Calculated properties

At the r²SCAN level, wurtzite-type AlN with lutetium substituted on 41.7% of the cation sites (zero pressure, one Al28Lu20N48 SQS, single-domain state) (remark: not checked against measurements) shows a stiffness coefficient C11 of 262 GPa, a stiffness coefficient C12 of 131 GPa, a stiffness coefficient C13 of 127 GPa, a stiffness coefficient C33 of 200 GPa and a stiffness coefficient C44 of 84 GPa. At the r2SCAN-D4/SMD//B3LYP-D4 level, the aqueous cleavage of the Si-N bond of Si(NH2)3-NHSiH3 (a cluster model of silicon nitride) by acetic acid (associative attack at 1 molar etchant, with 3 more water molecules included explicitly) (remark: this method missed its lab check; in ωB97M-V/SMD it lies below a neighboring minimum, so is no barrier from that side) shows a Gibbs free energy of the fourth transition state (H transfer) relative to the separated reactants at 25 °C of 10.0 kJ/mol and a Gibbs free energy of TS5 (H transfer) relative to the separated reactants at 25 °C of 13.3 kJ/mol. According to CCSD(T)//ωB97X-D3(BJ), gaseous LaBr2 (name: lanthanum dibromide) has a vertical ionisation energy (VIE) of 6.01 eV. According to transition-state theory on optB88-vdW//r2SCAN+rVV10, the reaction [CH3O]* + Ru(EtCp)2 → EtCp* + [CH3O]Ru(EtCp) (Ru(EtCp)2 = bis(ethylcyclopentadienyl)ruthenium) at a full inhibitor layer of trimethoxy(propyl)silane (bound by Si(nPr)(OMe)3 → SiC5H13O2* + CH3O*; 1.7 per nm²) on clean (100)-oriented TiN surface (1.78 nm² surface unit cell, gas-phase pressure of 10 Pa) (remark: not checked against measurements; from a constrained structure, not a true saddle; its electronic state is in doubt; the final products' energy is unknown; with estimated vibrations) has a log10(r_net / s⁻¹) per site at 150 °C, competing reactions neglected of -62.6, a log10(r_net / s⁻¹) per site at 250 °C, competing reactions neglected of -50.8 and a log10(r_net / s⁻¹) per site at 350 °C, competing reactions neglected of -42.8. At the HSE06 level, a Si_3≡C• defect near the interface of SiO2 on the polar faces of 4H-SiC (0.8 Å into the 4H-SiC from interface 2, the C face, (000-1), of 4H-SiC against SiO2, total charge 0, reaction: C• + H2 → C-H + H) (remark: one path at one site in one model; the H2 is bound to the site; the released atom ends up bonded, not free; this method missed its lab check) shows an EFS − EIS of -0.98 eV. At the RPBE//rev-vdW-DF2 level, CH adsorbed on Ru(0001) with an O precoverage of 11.8 nm⁻² (surface cell area 1.02 nm²) (remark: the same calculation in rev-vdW-DF2 missed its lab check on clean surfaces) shows a formation energy referenced to gas-phase CH4 and H2 of 1.68 eV and an E_ads − E_ads(clean surface), positive if weaker of 0.81 eV. According to r2SCAN ΔSCF on HSE06 geometries, the mean line of the regular In atoms inside the InP in a stack of pseudomorphic In0.5Ga0.5As on InP(001) (remark: one small model of the interface; the alloy is an ordered stand-in; includes this model's interface dipole) has an In 3d binding energy shift relative to the average inside the In0.5Ga0.5As layer of 0.15 eV. According to PBE0-D3(BJ)//ωB97X-D3(BJ), the gas-phase dissociation TeH(NMe2) → TeH + NMe2 (remark: not checked against measurements) has a D_0 of 1.59 eV. According to RPBE, NbRh (#10) (remark: not checked against measurements; the lattice has imaginary phonons at 295 K in one or more functionals) has a ballistic conductance per unit area across the (001) plane of 0.743 ×10¹⁵ S/m², a ballistic conductance per unit area across the (100) plane of 0.995 ×10¹⁵ S/m², a ballistic conductance per unit area across the (010) plane of 1.00 ×10¹⁵ S/m², a ballistic conductance per unit area across the (110) plane of 1.06 ×10¹⁵ S/m², a ballistic conductance per unit area across the (101) plane of 0.871 ×10¹⁵ S/m² and a ballistic conductance per unit area across the (011) plane of 0.984 ×10¹⁵ S/m². At the B2GP-PLYP-D3(BJ)//ωB97X-D3(BJ) level, the gas-phase dissociative electron attachment e⁻ + ScH(NHMe)2 → ScH(NHMe) + NHMe⁻ (remark: not checked against measurements) shows a reaction threshold energy from thermochemistry at 0 K of 3.77 eV. At the scalar-relativistic r2SCAN level, the Ne + Lu system (two neutral atoms in free space) (lowest unrestricted SCF solution located) shows a ⟨S²⟩(R = 0.6 Å) of 0.76, a ⟨S²⟩(R = 0.7 Å) of 1.76, a ⟨S²⟩(R = 0.8 Å) of 1.76, a ⟨S²⟩(R = 0.9 Å) of 0.80, a ⟨S²⟩(R = 1 Å) of 0.77 and a ⟨S²⟩(R = 1.1 Å) of 0.77. At the r2SCAN+rVV10 level, a C atom (bonded to H, 2 C and Ru; one of 10 alike) of intact adsorbed RuCp2 on bare a-InGaZnO4 surface (0.86 nm⁻² coverage) (remark: one small patch, and a learned potential made the glass; a bond of the surface opens) shows a bond length d(C-H) of 1.08 angstrom, a shortest C–C bond length of 1.42 angstrom, a maximum C–C bond length of 1.43 angstrom, a bond length d(C-Ru) of 2.21 angstrom and a Δz above the uppermost heavy atom of the adsorbate-free surface of 1.1 angstrom. According to B3LYP-D4/C-PCM, aqueous-phase scission of the gallium–arsenic bond in Ga(OH)2(H2O)-AsH2 (a molecular model for GaAs) by the OH⁻ ion (1 further explicit water, etchant at 1 mol/L, hydrolysis) (remark: this method missed its lab check; the metal has fewer neighbors than in many solids, so may react far more easily than its film; the metal may hold too few waters; with so few waters the separated reactants lie too high, so the etchant seems too reactive; ωB97M-V's barriers on metals are below measured ones) has a Gibbs energy change at 25 °C on going from the structure at the foot of the ωB97M-V barrier to the one at its top of 113.3 kJ/mol. According to transition-state theory on HSE06-D3(BJ)//r2SCAN+rVV10, the reaction O-H* + Hf(OiPr)4 → O-Hf(OiPr)3* + iPrOH (Hf(OiPr)4 = tetraisopropoxohafnium) on β-Si3N4(0001) slab carrying 6.0 OH and 6.0 NH surface groups per nm² (1.50 nm² surface unit cell, gas-phase pressure of 10 Pa) (remark: r2SCAN+rVV10 missed its lab check on sticking probabilities; the slab has a lower form) has a log10(r_net / s⁻¹) per site at 150 °C, competing reactions neglected of 4.1, a log10(r_net / s⁻¹) per site at 250 °C, competing reactions neglected of 4.1, a log10(r_net / s⁻¹) per site at 350 °C, competing reactions neglected of 4.0 and a log10(r_net / s⁻¹) per site at 450 °C, competing reactions neglected of 3.6. According to r2SCAN+rVV10, a free-standing (001) film of 6 cation layers cut from θ (C2/m) Al2O3 (indexed on a 11.8 × 2.9 × 5.6 Å cell, bare) (remark: not checked against measurements; it may have no barrier to the lower form; only metastable) has a mean bond length of surface oxygen with 2 cation neighbours of 1.73 angstrom, a ⟨q_Bader⟩ of surface O_2c of -1.61 e, a mean bond length of surface oxygen with 3 cation neighbours of 1.86 angstrom and a ⟨q_Bader⟩ of surface O_3c of -1.68 e. At the r2SCAN on r2SCAN+rVV10 geometries level, an F atom (bonded to S; F-S 1.56 Å; one of 2 alike) of gaseous sulfur tetrafluoride (SF4) (single molecule in vacuum) shows an initial-state Bader charge of F (no core hole) of -0.67 e and a Bader charge on core-ionised F, counting the hole's positive charge of 0.05 e.